First-principles data

r²SCAN run on single interstitial Mo atom in a-Sc₂O₃, charge 0, mean over cells' lowest sites (remark: not checked against measurements; a learned potential made the glass) finished: incorporation energy with respect to bulk Mo = 3.87 eV, solution energy referenced to the isolated Mo atom = -1.74 eV
optB86b-vdW on r2SCAN geometries run on trimolybdenum silicide (Mo₃Si) (Pm3̄n, No. 223), point defect Hf_Si (remark: not checked against measurements) finished: solution energy of Hf relative to bulk Hf and bulk Si = 2.06 eV
RPBE on r2SCAN geometries run on PtAl2 (Fm-3m), Li on Al's site, rich limits set by the pure elements or spontaneous vacancies, ignoring other compounds (remark: not checked against measurements) finished: dissolution energy of Li from bulk Li (Pt-rich) = -0.60 eV, dissolution energy of Li from bulk Li (Al-rich) = 0.72 eV
RPBE on r2SCAN geometries run on vanadium mononitride (VN) (P6̄m2, No. 187), point defect Cd_N (remark: not checked against measurements; a structure wasn't relaxed in its final electronic state) finished: heat of solution of cadmium (references: bulk Cd, N₂) = 12.16 eV
PBEsol on r2SCAN geometries run on W2C (P-31m), Sb on W's site, rich limits set by the pure elements or spontaneous vacancies, ignoring other compounds (remark: not checked against measurements) finished: dissolution energy of Sb from bulk Sb (W-rich) = 4.31 eV, dissolution energy of Sb from bulk Sb (C-rich) = 4.20 eV
PBEsol on r2SCAN geometries run on iridium dioxide (IrO₂) (P4₂/mnm, No. 136), point defect Znᵢ (remark: not checked against measurements) finished: E_sol(Zn) vs. bulk Zn = 2.32 eV
r2SCAN+rVV10 on r2SCAN geometries run on single Y impurity atom in glassy SiOₓ with x = 1.5, charge +2, Fermi level at mid-gap, mean over cells' lowest sites (remark: not checked against measurements; the glass is a bond-switching model; the glass settled further in some cells; charge or spin leaves the guest in some cells) finished: incorporation energy with respect to bulk Y = 1.04 eV, solution energy referenced to the isolated Y atom = -3.29 eV
PBEsol on r2SCAN geometries run on single interstitial Ca atom in a-La₂O₃, charge +2, Fermi level at mid-gap, mean over cells' lowest sites (remark: not checked against measurements; a learned potential made the glass; the glass settled further in some cells) finished: incorporation energy with respect to bulk Ca = -3.57 eV, solution energy referenced to the isolated Ca atom = -5.68 eV
optB86b-vdW on r2SCAN geometries run on rhodium silicide (RhSi) (Pnma, No. 62), point defect Ni_Rh (remark: not checked against measurements) finished: solution energy of Ni relative to bulk Ni and bulk Rh = 0.66 eV
r²SCAN run on single interstitial Co atom in a-La₂O₃, charge 0, mean over cells' lowest sites (remark: not checked against measurements; a learned potential made the glass; charge or spin leaves the guest in some cells; the glass settled further in some cells) finished: incorporation energy with respect to bulk Co = 1.40 eV, solution energy referenced to the isolated Co atom = -3.22 eV
PBEsol on rescaled RPBE geometries run on Co (P63/mmc), P trapped at a vacancy, ferromagnetic, P next to 12 Co, including the vacancy's formation, P taken from P2 gas (remark: not checked against measurements) finished: solution energy E_sol excluding zero-point energy = -2.22 eV, E_sol incl. RPBE ZPE = -2.21 eV
rev-vdW-DF2 on r2SCAN+rVV10 geometries run on hydrogenated amorphous silicon, with 10% H (modelled as H12Si108), one Kr atom, at one cell's lowest site, centred 2.57 Å from the nearest atom of the undisturbed glass, closest contact Kr to H 2.68 Å (remark: not checked against measurements; a learned potential made the glass) finished: insertion energy (from the gas phase, negative when bound) = -0.25 eV
r2SCAN+rVV10 on rescaled r2SCAN geometries run on VSi2 (P6222), N trapped at a vacancy of Si, N next to 1 Si and 3 V, including the vacancy's formation, N taken from N2 gas, removed Si referred to the pure element (remark: not checked against measurements) finished: solution energy E_sol excluding zero-point energy = 2.53 eV, heat of solution with the ZPE correction calculated in r2SCAN = 2.54 eV
r2SCAN on r2SCAN+rVV10 geometries run on a-As₂Se₃, one H2 molecule, at one cell's lowest site, centred 3.09 Å from the nearest atom of the undisturbed glass, closest contact H to As 3.01 Å (remark: not checked against measurements; a learned potential made the glass) finished: insertion energy (from the gas phase, negative when bound) = 0.02 eV
rev-vdW-DF2 on r2SCAN+rVV10 geometries run on a-Sc₂O₃, one Kr atom, at one cell's lowest site, centred 2.29 Å from the nearest atom of the undisturbed glass, closest contact Kr to Sc 2.64 Å (remark: not checked against measurements; a learned potential made the glass; bonds of the glass change) finished: insertion energy (from the gas phase, negative when bound) = 2.32 eV
r²SCAN run on ZrSi2 (Cmcm), Be on Si's site, the lowest of the inequivalent sites, rich limits set by the pure elements or spontaneous vacancies, ignoring other compounds (remark: not checked against measurements) finished: dissolution energy of Be from bulk Be (Zr-rich) = -0.84 eV, dissolution energy of Be from bulk Be (Si-rich) = -0.05 eV
RPBE on r2SCAN geometries run on iridium monosilicide (IrSi) (Pnma, No. 62), point defect K_Si (remark: not checked against measurements; may not be converged with the cell's size) finished: solution energy of K relative to bulk K and bulk Si = 6.14 eV
r2SCAN+rVV10 on r2SCAN geometries run on isolated Co atom dissolved in bond-switching-generated amorphous SiO₂ of standard density, charge +1, Fermi level at mid-gap, mean over cells' lowest sites (remark: not checked against measurements; the glass is a bond-switching model) finished: incorporation energy with respect to bulk Co = 2.44 eV, solution energy referenced to the isolated Co atom = -2.45 eV
RPBE on rescaled r2SCAN geometries run on palladium (Pd) (Fm3̄m, No. 225), point defect Fᵢ, most stable site, F next to 4 Pd, F taken from F2 gas (remark: not checked against measurements; run without spin, though r2SCAN would give the crystal moments) finished: solution energy E_sol excluding zero-point energy = 1.35 eV, heat of solution with the ZPE correction calculated in r2SCAN = 1.38 eV
HSE06 on r2SCAN geometries run on single interstitial Ni atom in a-Zr₂Al₂O₇, charge -1, Fermi level at mid-gap, mean over cells' lowest sites (remark: not checked against measurements; a learned potential made the glass; charge or spin leaves the guest in some cells) finished: solution energy referenced to the isolated Ni atom = 0.28 eV
optB86b-vdW on r2SCAN geometries run on ZrN (Fm-3m), In on Zr's site, rich limits set by the pure elements or spontaneous vacancies, ignoring other compounds (remark: not checked against measurements) finished: dissolution energy of In from bulk In (Zr-rich) = 4.95 eV, dissolution energy of In from bulk In (N-rich) = 2.13 eV
r²SCAN run on ScAl (Pm3̄m, No. 221), point defect Ge_Sc (remark: not checked against measurements) finished: solution energy of Ge relative to bulk Ge and bulk Sc = 1.57 eV
PBEsol on rescaled r2SCAN geometries run on RuTi (Pm-3m), O trapped at a vacancy of Ti, O next to 1 Ru and 4 Ti, one Ru atom moved from its own site to a site of Ti, including the vacancy's formation, O taken from H2O with release of H2, removed Ti referred to the pure element (remark: not checked against measurements) finished: solution energy E_sol excluding zero-point energy = 3.44 eV, heat of solution with the ZPE correction calculated in r2SCAN = 3.23 eV
r²SCAN run on titanium disilicide (TiSi₂) (Fddd, No. 70), point defect Sc_Ti (remark: not checked against measurements) finished: solution energy of Sc relative to bulk Sc and bulk Ti = 0.89 eV
RPBE on r2SCAN geometries run on titanium diboride (TiB₂) (P6/mmm, No. 191), point defect Mn_B, rich limits set by the pure elements or spontaneous vacancies, ignoring other compounds (remark: not checked against measurements; may not be converged with the cell's size) finished: dissolution energy of Mn from bulk Mn (Ti-rich) = 4.21 eV, dissolution energy of Mn from bulk Mn (B-rich) = 5.77 eV
optB86b-vdW on r2SCAN geometries run on Nb2N (P-31m), interstitial Sn (remark: not checked against measurements; a lower, disordered structure isn't counted; it pushes an atom of N off its site) finished: E_sol(Sn) vs. bulk Sn = 8.25 eV
RPBE on r2SCAN geometries run on Ta₄N₃ (I4/mmm, No. 139), point defect Ge_Ta, vacancy-ordered rock-salt structure, the lowest of the inequivalent sites (remark: not checked against measurements) finished: solution energy of Ge relative to bulk Ge and bulk Ta = 2.10 eV
RPBE on rescaled r2SCAN geometries run on Ni₂Al₃ (P3̄m1, No. 164), nitrogen trapped by the aluminum vacancy, the lowest of the inequivalent Al sites, N next to 4 Al, one Ni atom moved from its own site to a site of Al, including the vacancy's formation, N taken from N2 gas, removed Al referred to the pure element (remark: not checked against measurements) finished: solution energy E_sol excluding zero-point energy = 2.98 eV, heat of solution with the ZPE correction calculated in r2SCAN = 3.00 eV
PBEsol on r2SCAN geometries run on HfC (Fm-3m), Co on C's site (remark: not checked against measurements) finished: Co impurity formation energy, referenced to bulk Co and diamond = 4.84 eV
RPBE on r2SCAN geometries run on Ni3Si (Pm-3m), Ru on Si's site, rich limits set by the pure elements or spontaneous vacancies, ignoring other compounds (remark: not checked against measurements) finished: dissolution energy of Ru from bulk Ru (Ni-rich) = 1.28 eV, dissolution energy of Ru from bulk Ru (Si-rich) = 2.99 eV
PBEsol on r2SCAN geometries run on single interstitial Y atom in a-Ti₄₂Si₈N₅₀, relaxed from the largest voids, mean over sites (remark: not checked against measurements; a learned potential made the glass; the glass settled further at some sites) finished: incorporation energy with respect to bulk Y = -1.97 eV
r2SCAN+rVV10 on rescaled r2SCAN geometries run on cobalt disilicide (CoSi₂) (Fm3̄m, No. 225), point defect Heᵢ, most stable site, He next to 8 Si and 6 Co, He taken from He gas (remark: not checked against measurements) finished: solution energy E_sol excluding zero-point energy = 2.01 eV, heat of solution with the ZPE correction calculated in r2SCAN = 2.14 eV